First-principles data

| Compound | Space group | System | Theory | Result |
|---|---|---|---|---|
| MgNiF$_{4}$ | Cmmm, orthorhombic | - | GGA-PBEsol | cell parameter a 6.517 Å; cell parameter along the b axis 6.567 Å; cell length c 3.065 Å; density 4.026 g/cm^3; average nearest-neighbor distance ⟨d$_{NN}$⟩ 1.989 Å; average nearest-neighbor distance around Ni (CN = 6) 1.999 Å |
| Sb2S3 | Pnma | sheet, 1 layer | r²SCAN | electron affinity 4.1 eV |